DFT results

Task: estimate the HSE06 on r²SCAN geometries result for an In atom (bonded to 5 O; 2.90 Å from the defect) at an O vacancy holding two H (charge +2; as one H on metal and a hydroxyl; the missing O was bonded to 1 In, 1 Ga and 1 Zn; nearest metals Zn at 1.9 Å, Ga at 2.0 Å, In at 2.5 Å, Ga at 2.7 Å and Ga at 3.1 Å) in amorphous InGaZnO4 (remark: such values missed their lab check, which had only other elements; a learned potential made the glass; the sign means little, as η is near 1).
Answer: quadrupole coupling C_Q of ¹¹⁵In -202 MHz